Pb2ScLiO6 in R3, In on the Pb site (site 1 of 2), 7.14% In by PBEsol -> total spin magnetic moment of the cell 1 μB, maximum local spin moment 0.104 μB
palmierite-type V2Sr3O8, Mg on the vanadium site, 1 in 4 by PBEsol -> total spin magnetic moment of the cell 3 μB, maximum local spin moment 0.701 μB
Ba4NaB3N6 in Im-3m, neutral N interstitial, 28-atom cell by PBEsol+D3(BJ) -> total spin magnetic moment of the cell 1 μB, maximum local spin moment 0.294 μB
Mg3BN3 in P4/mmm, Be on the B site, 1 in 8 by PBEsol -> total spin magnetic moment of the cell 1 μB, maximum local spin moment 0.115 μB
IrSr3LiO6 in R-3c, Ba on the Sr site, 1 in 12 by HSE06 -> total spin magnetic moment of the cell 8 μB, maximum local spin moment 1.023 μB
wolframite-type TaGaO4, Y on the Ta site, 1 in 4 by PBEsol -> total spin magnetic moment of the cell 2 μB, maximum local spin moment 0.229 μB
chalcopyrite CdSiAs2, Y on the Cd site, 1 in 8 by r2SCANh (remark: doubtful) -> total spin magnetic moment of the cell 0.497 μB, maximum local spin moment 0.072 μB
Ga7InSe5S3 in P1, Br on the S site (site 3 of 3), 1 in 6 by LDA (remark: doubtful: the moment doesn't fit the electron count, so bands are partly filled on this k-mesh) -> total spin magnetic moment of the cell 0.767 μB, maximum local spin moment 0.170 μB
LiLa2FeO6 in R-3, Ge substituting for Fe, 1 in 4 by PBEsol (remark: not the ground state) -> total spin magnetic moment of the cell 10 μB, maximum local spin moment 2.218 μB
Zn2HgS2Te in P3m1, Sb on the Te site (next to 4 Zn), 1 in 8 by r²SCAN (remark: doubtful) -> total spin magnetic moment of the cell 0.333 μB, maximum local spin moment 0.080 μB
Cd2MgSSe2 in Imm2, Sb on the Se site, 1 in 10 by LDA -> total spin magnetic moment of the cell 0.983 μB, maximum local spin moment 0.523 μB
HgTi2Br4 in C2/m, neutral vacant Ti site, 28-atom cell by r²SCAN (remark: doubtful: a missing or small moment may come from starting with too little spin, or none) -> total spin magnetic moment of the cell 0.007 μB, maximum local spin moment 0.049 μB
AlCrF6 in R-3, Pb on the Al site, 1 in 4 by PBEsol+U -> total spin magnetic moment of the cell 11 μB, maximum local spin moment 2.932 μB
Cd3Zn3S4Te2 in P3m1, Sb substituting for Te (site 2 of 2), 1 in 8 by r2SCAN+rVV10 (remark: doubtful: the moment doesn't fit the electron count, so bands are partly filled on this k-mesh) -> total spin magnetic moment of the cell 0.556 μB, maximum local spin moment 0.139 μB
high-pressure delta-V2O5, Ni on the vanadium site, 1 in 8 by N12 -> total spin magnetic moment of the cell 1.002 μB, maximum local spin moment 0.803 μB
SnSr2O4 in P42/ncm, Ga on the Sn site, 1 in 4 by PBEsol -> total spin magnetic moment of the cell 1 μB, maximum local spin moment 0.185 μB
wolframite WNiO4, As on the O site (next to 2 Ni and 1 W), 1 in 16 by r2SCAN+rVV10 (remark: not the ground state) -> total spin magnetic moment of the cell 7 μB, maximum local spin moment 1.695 μB
ZnCd2Se3 in P31m, As on the Se site (next to 3 Cd and 1 Zn), 1 in 18 by r2SCAN+D3(BJ)-ATM -> total spin magnetic moment of the cell 1 μB, maximum local spin moment 0.248 μB
K2BC3N3 in Fdd2, O on the N site (5-fold site), 1 in 12 by optB88-vdW -> total spin magnetic moment of the cell 1 μB, maximum local spin moment 0.480 μB
Co6BGe2 in P-62m, neutral B-on-Ge antisite, 27-atom cell by HSE06 -> total spin magnetic moment of the cell 25.33 μB, maximum local spin moment 1.663 μB
CuInCr4S8 in F-43m, P substituting for S (next to 3 Cr and 1 In), 1 in 16 by r²SCAN -> total spin magnetic moment of the cell 23 μB, maximum local spin moment 2.909 μB
GdOCl in P4/nmm, Se on the Cl site, 1 in 8 by SOGGA -> total spin magnetic moment of the cell 57 μB, maximum local spin moment 6.794 μB
HgKRbTe in F-43m, Ba on the K site, 1 in 8 by DD-r2SCANH (remark: doubtful) -> total spin magnetic moment of the cell 1 μB
LaAuOS in Cmme, neutral O vacancy, 32-atom cell by PBEsol (remark: doubtful: the moment doesn't fit the electron count, so bands are partly filled on this k-mesh) -> total spin magnetic moment of the cell 1.041 μB, maximum local spin moment 0.038 μB
TiIn2CaO6 in R3, neutral Ti antisite on the In site (site 1 of 2), 40-atom cell by r²SCAN -> total spin magnetic moment of the cell 0.926 μB, maximum local spin moment 0.189 μB
In5CsS8 in C2/m, neutral vacant In site (site 2 of 3), 28-atom cell by r²SCAN -> total spin magnetic moment of the cell 1 μB, maximum local spin moment 0.338 μB
YBa2B2O6Cl in P21/m, neutral vacant Ba site (11-fold site), 48-atom cell by r2SCAN+rVV10 -> total spin magnetic moment of the cell 2 μB, maximum local spin moment 0.248 μB
ZnIn2S2Se2 in P1, P substituting for Se (site 2 of 2), 1 in 10 by r2SCAN+D4 -> total spin magnetic moment of the cell 1 μB, maximum local spin moment 0.482 μB
GaP, W on the Ga site, 1 in 16 by TASK -> total spin magnetic moment of the cell 1 μB, maximum local spin moment 0.718 μB
Al2BiTiO6 in R3, neutral vacant O site (site 2 of 2), 40-atom cell by HSE06 -> total spin magnetic moment of the cell 4 μB, maximum local spin moment 0.780 μB
Cd2Zn2S3Se in Fmm2, As substituting for S (site 2 of 2), 1 in 12 by r2SCAN+D3(BJ)-ATM -> total spin magnetic moment of the cell 1 μB, maximum local spin moment 0.327 μB
CdZnS2 in Cm, neutral Cd vacancy (site 2 of 2), 32-atom cell by HSE06 (remark: doubtful) -> total spin magnetic moment of the cell 0.499 μB, maximum local spin moment 0.290 μB